Computed values

crystal & case & functional & remark & result \\
\hline
an O vacancy near the interface of Hf0.5Zr0.5O2/SiO2 on Si(001) & 1.3 Å into the amorphous SiO2 from interface 4, the lower (001) face of Si against SiO2, at a site bonded to 2 Si & hybrid DFT (HSE06) & one site in one model; one charge is only metastable; this method missed its lab check; includes rebonding & vertical level above valence band of Si (charge +1 to 0) 1.54 eV; relaxation energy after the vertical transition (charge +1 to 0) 2.48 eV; mass-weighted displacement ΔQ between the charge states (+1/0) 8.8 amu^½ Å \\
Si vacancy near the HfO2/Si(001) interface & 4.6 Å into the Si from interface 2, the lower (001) face of Si against HfO2, at a site bonded to 4 Si & hybrid DFT (HSE06) & one site in one model; one charge is only metastable; this method missed its lab check; includes rebonding & vertical level above valence band of Si (charge +2 to +1) 0.12 eV; relaxation energy after the vertical transition (charge +2 to +1) 0.26 eV; vertical level above valence band of Si (charge +1 to +2) -0.33 eV; relaxation energy after the vertical transition (charge +1 to +2) 0.19 eV; mass-weighted displacement ΔQ between the charge states (+2/+1) 2.9 amu^½ Å \\
interstitial H near the interface of HfSiO4 on Si(001) & 0.1 Å into the Si from interface 2, the lower (001) face of Si against HfSiO4, bonded to 1 O at charge +1, bonded to 1 Si at charge -1 & hybrid DFT (HSE06) & one site in one model; a metastable level; its rebonding leaves an atom further out short of a bond; this method missed its lab check & vertical level above valence band of Si (charge 0 to -1) 0.86 eV; relaxation energy after the vertical transition (charge 0 to -1) 0.35 eV; mass-weighted displacement ΔQ between the charge states (0/-1) 2.7 amu^½ Å \\
N interstitial near the Si4O5N2–Si(001) interface & 1.5 Å into Si from interface 2, 3 Si bonds at q = +1, 2 Si bonds at q = -1 & hybrid DFT (HSE06) & one site in one model; includes a wider rearrangement of the stack; its rebonding leaves an atom further out short of a bond; the defect moves or rebonds away from this site; this method missed its lab check; includes rebonding & vertical level above valence band of Si (charge 0 to +1) 0.09 eV; relaxation energy after the vertical transition (charge 0 to +1) 0.56 eV; mass-weighted displacement ΔQ between the charge states (+1/0) 9.7 amu^½ Å \\